crystal	system	theory	remark	vibrational frequency in the harmonic approximation [1/cm]
α-cristobalite SiO2(101) with 4.9 single silanols per nm²	band of the Si-O stretch of OH bonded to Si (mixed with the motion of the slab's own bonds; the higher in wavenumber of 2 such; one mode per cell) at the reacting site before the step O-HfI3* + H2O → O-HfI2(OH)* + HI (earlier: HfI4 binds at O-H and loses I as HI), 1.6 nm² cell	PBEsol	such values missed their lab check in r2SCAN+rVV10	973